- Rb3PmSm2S6 (C2/m): r2SCAN+rVV10 electron effective mass along a 0.50 m₀, b-axis electron effective mass 0.50 m₀, electron effective mass perpendicular to the ab plane 0.70 m₀
- Ba2AlGeP (P21/m): r2SCAN+rVV10 shifted to the HSE06 gap n(0) 3.60, high-frequency dielectric constant 12.9, n(589 nm) 3.40, long-wavelength Δn 0.842, birefringence at a wavelength of 589 nm 0.417, threshold energy for direct absorption of 1 per micrometer 0.89 eV
- AuGe2S2 (C2/m): r2SCAN+rVV10 (remark: elastically unstable) volumetric mass density 6.42 g/cm³
- K3CdBr5 (I4/mcm): r2SCAN+rVV10 volume 32 Å3/atom
- Ba3Sr2Mg (Cmmm): DFT (r2SCAN) minimum barium–magnesium bond distance d_min 3.77 angstrom, minimum barium–strontium bond distance d_min 3.97 angstrom
- V12GaSi3 (Pmmm): DFT (r2SCAN) occupation n_3p per Si atom 3.2, centre of gravity of the occupied Si 3p states with respect to the Fermi energy -3.56 eV
- ScHfZr14 (Amm2): DFT (r2SCAN) DOS at E_F with SOC 0.97 per eV per atom, atomisation energy per atom including spin-orbit effects 5.45 eV atom⁻¹
- FrPtP (P21/c): r2SCAN+rVV10 occupation n_5d per Pt atom 9.0, centre of gravity of the occupied Pt 5d states with respect to the Fermi energy -3.43 eV, occupation n_3p per P atom 3.9, centre of gravity of the occupied P 3p states with respect to the Fermi energy -3.27 eV